Computed values

InH3⁻ + AsH3 channel of dissociative attachment to InH3(AsH3) in the gas phase; ωB97M-V//ωB97X-D3(BJ) (remark: not checked against measurements); thermodynamic energy threshold E_thr at 0 K: -0.22 eV
gaseous C4H2, name: butadiyne; CCSD(T)//ωB97X-D3(BJ) (remark: not checked against measurements; the ion is at best metastable); vertical detachment energy (VDE) of the anion: 0.49 eV